Simulation summary

Si vacancy with added 2 H near the interface of nitrided SiO2 on 4H-SiC(11-20), 2.2 Å into the 4H-SiC from interface 1
functional: r2SCAN meta-GGA
remark: one site in one model; the defect moves or rebonds away from this site; includes a wider rearrangement of the stack; not checked against measurements
binding energy (positive if bound) relative to 2 separate atoms of interstitial H 6.8 Å into the 4H-SiC (Fermi level at the VBM of 4H-SiC): 3.73 eV
binding energy (positive if bound) relative to 2 separate atoms of interstitial H 6.8 Å into the 4H-SiC (Fermi level at mid-gap of 4H-SiC): 8.10 eV

a-GaZnO (Ga:Zn = 1:1), Zn atom (neighbours O at 1.91, 2.00 and 2.05 Å; H at 1.62 Å; nearest metal Zn at 2.82 Å; 1.62 Å from the defect) at an O vacancy holding two H (charge 0; as two H on metals; the missing O was bonded to 2 Ga and 1 Zn; nearest metals Ga at 1.7 Å, Ga at 2.0 Å, Zn at 2.4 Å, Zn at 3.0 Å and Zn at 3.3 Å)
functional: r2SCAN meta-GGA
remark: not checked against measurements; a learned potential made the glass; with the core hole its sign may differ
initial-state Zn 1s binding-energy shift (relative to its element's mean in the defect-free film): 0.51 eV
initial-state Zn 1s binding-energy shift (relative to the same atom without the defect): 0.41 eV

scission of the Si-H bond of SiH<sub>3</sub>-H by HF with H<sub>3</sub>O⁺ in water, 3 further explicit waters, etchant at 1 mol/L, its parts already together, direct path with no adduct
functional: PBE0-D3(BJ)/SMD//B3LYP-D4
remark: this method missed its lab check
Gibbs energy barrier at 25 °C (largest rise from the reactants or any minimum reached first): 91.7 kJ/mol
log10 of the Eyring rate per bond in s⁻¹ (25 °C, 1 mol/L of preassociated etchant): -3.3

gas-phase dissociative ionization e⁻ + SiBr(NMe2)3 → SiBr(NMe2)2 + NMe2⁺ (rearranged) + 2 e⁻
functional: r2SCAN-D4//ωB97X-D3(BJ)
remark: not checked against measurements
thermochemical threshold energy at 0 K: 9.75 eV

reaction NiCp2* → Ni(cyclo[CCHCHCHCH])(Cp)* + H* on Ni/Si-terminated NiSi(010) (axes b < a < c)
functional: rev-vdW-DF2
C-H distance in the transition state (breaking bond): 1.68 Å
magnitude of the transition state's imaginary frequency (rigid slab): 438 cm-1
net Bader charge on the adsorbate in the transition state: -1.01 e
zero-point correction to the forward barrier: -0.17 eV

Ta<sub>4</sub>N<sub>3</sub> (I4/mmm), Al-on-Ta substitution (AlTa), vacancy-ordered rock-salt structure, the lowest of the inequivalent sites
functional: optB86b-vdW on r2SCAN geometries
remark: not checked against measurements
solution energy (against bulk Al and bulk Ta): 0.85 eV

Cu<sub>3</sub>Sn (Pmmn), D0a structure, axes b < c < a, in shear on (010) along [100], other stresses relaxed
functional: RPBE
remark: the same calculation in r2SCAN missed its lab check
ideal shear strength (first peak of the true stress): 4.43 GPa

gaseous MoCl4(NMe2), name: tetrachloro(dimethylamido)molybdenum
functional: G0W0@ωB97X-D3(BJ)//ωB97X-D3(BJ)
remark: not checked against measurements
binding energy of occupied level 1 (counted from the highest, with levels of like energy grouped): 8.9 eV
binding energy of occupied level 2 (counted from the highest, with levels of like energy grouped): 10.3 eV
binding energy of occupied level 3 (counted from the highest, with levels of like energy grouped): 10.4 eV
binding energy of occupied level 4 (counted from the highest, with levels of like energy grouped): 11.0 eV
binding energy of occupied level 5 (counted from the highest, with levels of like energy grouped): 11.2 eV
binding energy of occupied level 6 (counted from the highest, with levels of like energy grouped): 11.8 eV